| Crystal | Space group | Case | Method | Remark | Result |
|---|---|---|---|---|---|
| diffusion of the pair of substitutional W and a vacancy on Cu sites along the (211) twin boundary in θ-CuAl2 | - | - | r²SCAN | not checked against measurements; the defect's lowest form includes an antisite, and might come apart; a path might leave an antisite behind; may depend on the cell's width; a lower path may exist | migration energy barrier in the [01-1] direction 1.91 eV; migration barrier in the plane, perpendicular to [01-1] 1.91 eV; excess migration barrier over bulk for the easiest direction 0.89 eV; migration barrier in the easiest direction minus the bulk's, plus the segregation energy -0.16 eV |
| TiSi | Pnma | In diffusing by the vacancy mechanism, Si-site substitution plus Si vacancy, b < c < a cell convention | r²SCAN | not checked against measurements; activation energies built on it missed their lab check | diffusion barrier along [100] 3.36 eV; upper bound on the migration barrier for three-dimensional diffusion 3.66 eV; peak energy of the highest impurity–vacancy exchange step, measured from the most strongly bound impurity–vacancy pair 2.80 eV |
| periclase (MgO) | - | diffusion of interstitial S, path: the lowest for long-range travel, charge 0 | r²SCAN | not checked against measurements | migration energy ΔE$_{m}$ 1.04 eV |
| WSi$_{2}$ | I4/mmm | v$_{\mathrm{Si}}$ center | PBEsol | the same calculation in r2SCAN missed its lab check on diffusion in compounds | E$_{m}$ in the basal plane 0.67 eV; migration barrier along c 1.20 eV |
| TiB$_{2}$ | P6/mmm | In diffusing by the vacancy mechanism, substitutional on the Ti site, paired with V_Ti | optB86b-vdW on r2SCAN geometries | not checked against measurements; activation energies built on it missed their lab check | migration barrier within the (001) plane 5.59 eV; upper bound on the migration barrier for three-dimensional diffusion 8.66 eV; peak energy of the highest impurity–vacancy exchange step, measured from the most strongly bound impurity–vacancy pair 1.20 eV |
| diffusion of the Ti vacancy along the (113) twin boundary in C54 TiSi2 | - | with a the shortest axis and c the longest | RPBE | not checked against measurements | migration energy barrier in the [1-10] direction 2.54 eV |
| sinoite (Si$_{2}$N$_{2}$O) | - | diffusion of interstitial Ni, path: the lowest for long-range travel along one line, charge +1 | HSE06 | not checked against measurements | migration energy ΔE$_{m}$ 0.14 eV |
| WC | P-6m2 | Os migration by the interstitial mechanism | PBEsol on r2SCAN geometries | not checked against measurements | migration barrier within the (001) plane 0.83 eV; upper bound on the migration barrier for three-dimensional diffusion 4.11 eV; dissolution energy of Os at the rate-limiting saddle point (reference: bulk osmium) 12.67 eV |